Calculated properties

Calculations on the Ba–Ru antisite pair in nine-layer rhombohedral barium ruthenate (charge: 0) with r²SCAN (remark: ends as another defect, in which an exchanged atom lies far from the site that it was given) yield a ΔE for site exchange of a nearby atom pair of 6.75 eV.